With r2SCAN+rVV10, we obtain for the monoclinic arsenic tritelluride (401) surface a specific surface energy of 0.23 J/m2. Calculations on the (10-11) surface of Ni3PtGa3Al (R3) (no spin) with DFT-r2SCAN yield a specific surface energy of 1.52 J/m2.